Simulation summary

Calculations on N_O in ZnMgO2 (R-3m) (+2.4% equibiaxial strain in (0001) ∥ cubic {111}, replacing 1 in every 14) with WC yield a total magnetic moment per cell of 1 Bohr magnetons and a maximum local spin moment of 0.564 Bohr magnetons.

With r2SCAN+rVV10, we obtain for CuInSe2 (P-4m2) a calculated energy gap between occupied and unoccupied states of 0.000 eV.

Calculations on TiSiN2O (P2_1) with r2SCAN+D3(BJ)-ATM (remark: doubtful) yield a harmonic average of the effective mass of holes over crystal directions of 3.208 m_e.

With PET-OMat-S (machine-learned potential), we obtain for MoW (Imma) a formation energy of -0.01 eV atom⁻¹.

With DFT (LDA), we obtain for the (10-10) surface of GaSe (P63/mmc) (9.8 Å film) a DOS within ~0.2 eV of EF of 0.302 states/eV per atom.

Calculations on In_Ga (site 1 of 4) in Ga6AsSb5 (Pmm2) (substituted fraction x = 1/12) with PBE0 yield a calculated width of the largest electronic gap close to EF of 1.141 eV and a calculated energy gap between occupied and unoccupied states of 1.141 eV.

Calculations on Ta substituting for Sn in SnSSe (P-3m1) (under -0.8% of biaxial strain in the (0001) plane (on the ordered crystal's own axes), 12.5% Ta) with PBE+D3(BJ)-ATM (remark: doubtful) yield a total magnetic moment per cell of 0.435 Bohr magnetons and a maximum local spin moment of 0.086 Bohr magnetons.

With DFT-PBE, we obtain for a two-dimensional (2D) nanosheet of ZrSeS an IP of 5.75 eV.

With DFT-PBEsol, we obtain for Al_Si (next to 3 Pb and 1 Si) in PbSi3 (R3m) (substituted fraction x = 1/21) a unit cell dimension a of 4.056 angstrom, a lattice constant c of 20.51 angstrom, a mean distance between the dopant and its 4 nearest neighbours of 2.564 angstrom and a ΔV_atom/V_atom of 0.239 %.

With PET-OMat-S (machine-learned potential), we obtain for a neutral Br vacancy in MgSn2Br6 (P-31m) (27-atom cell, from the pure elements) a formation energy E_f of 2.33 eV.

Calculations on a (001) slab of GeO2 (thickness ≈ 11 Å, Se substituted for the outermost O) with PBE+D3(BJ) yield an E_vac − E_CBM of 5.07 eV.

With DFT (r2SCAN), we obtain for LiFeAs (P4/nmm) a DOS within ~0.2 eV of EF of 0.491 states/eV per atom, a near-EF spin polarization of 6.52 % and a maximum local spin moment of 2.274 Bohr magnetons.

With rev-vdW-DF2, we obtain for a sheet of W2S3Se (Pm) (1 layer) (remark: doubtful) an IP of 5.33 eV.

Calculations on NbTaC2 (R-3m) with DFT-PBE yield a DOS within ~0.2 eV of EF of 0.345 states/eV per atom and a mean Fermi speed of 7.493 10⁵ m/s.

With DFT-PBE, we obtain for Se_C in delta-WC (-3% biaxial strain in the (0001) plane, 1/18 doping) a ΔE_sub of 4.83 eV.

With DFT-PBEsol, we obtain for the (11-20) TaP surface (P-6m2) (film 8.2 angstroms in thickness) a surface formation energy of 2.84 J/m2.

Calculations on Sc4ZrTi2O12 (R-3) with SevenNet-0+D3(BJ) (machine-learned potential) yield a bulk modulus of 177 GPa.

Calculations on the (11-20) hexagonal ZnTe surface (P6_3mc) (film 6.4 angstroms in thickness) with DFT (LDA) (remark: doubtful: it includes the strain energy of another functional's geometry) yield a surface formation energy of 0.47 J/m2. Measurements on ZnTe (F-43m) find a surface energy of 0.56 J/m² ((110) face, fracture energy, fracture experiments).

Calculations on ZnTa2Si (Pmmm) with DFT (r2SCAN) yield a DOS within ~0.4 eV of EF of 0.403 states/eV per atom.

Calculations on HgMg3S2Se2 (Amm2) with MACE-MPA-0 (machine-learned potential) yield a mean atomic volume of 26.2 Å³/atom.

Calculations on a (001) film of Ta2NbGe4Si2 (about 13 Å thick (on the ordered crystal's own axes)) with DFT (r2SCAN) yield a calculated band gap Eg of 0.00 eV.

Calculations on neutral v_N (site 8 of 8) in ZrSi2N4 (Pm) (28-atom supercell, referenced to the pure elements) with DFT-PBE yield a formation energy E_f of 3.20 eV.

With DFT-PBEsol, we obtain for Al6AsP2Sb3 (Pmm2) (remark: doubtful: the gap is so narrow that the bands may be inverted) an effective mass of electrons of 0.27 m_e.

Calculations on Ga2AlScS6 (R3) with DFT (LDA) (remark: doubtful: it includes the strain energy of another functional's geometry) yield a mixing energy relative to ScGaS3 and AlGaS3 in the R3c structure of 4.563 meV per atom.